{"formula": "thermal ALD of Ni on Ni(111) from Ni(CH2CHCH2)Cp, then CH3CH2I, then H2", "case": "doses: 10 Pa for 2 s then 100 Pa for 10 s then 100 Pa for 10 s, with 5 s purges", "xc": "a mean-field microkinetic model on rev-vdW-DF2 (worse than guessing on published processes)", "remark": "this model missed its lab check; the model has no sink for the precursor's carbon, so any that stays limits growth; no sign that the precursor is stable; the precursor may go on decomposing, so the real window may end far lower; the film may be impure", "highest temperature of the ALD window, scanned from 50 to 400 °C [°C]": 400}
{"formula": "thermal ALD of Ir on Ir(211) from Ir(CH2CHCHCH2)Cp, then O2", "case": "doses: 10 Pa for 2 s then 100 Pa for 10 s, with 5 s purges", "xc": "a mean-field microkinetic model on optB88-vdW//rev-vdW-DF2 (worse than guessing on published processes)", "remark": "this model missed its lab check; every site acts as a step edge in the model; the precursor already loosens a ligand as it lands; the model has no sink for the precursor's carbon, so any that stays limits growth; no sign that the precursor is stable; crowding rests on a rough rule; near this end, the outcome rests on a by-product's vapour pressure, which is very unsure", "highest temperature of the ALD window, scanned from 50 to 400 °C [°C]": 400}
{"formula": "thermal ALD of Ru on Ru(10-15) from Ru(dmbd)(CO)3, then O2, then H2", "case": "doses: 10 Pa for 2 s then 100 Pa for 10 s then 100 Pa for 10 s, with 5 s purges, dmbd: 2,3-dimethylbutadiene", "xc": "a mean-field microkinetic model on optB88-vdW//rev-vdW-DF2 (worse than guessing on published processes)", "remark": "this model missed its lab check; every site acts as a step edge in the model; the precursor already loosens a ligand as it lands; the model has no sink for the precursor's carbon, so any that stays limits growth; no sign that the precursor is stable; the window has gaps", "highest temperature of the ALD window, scanned from 50 to 400 °C [°C]": 400}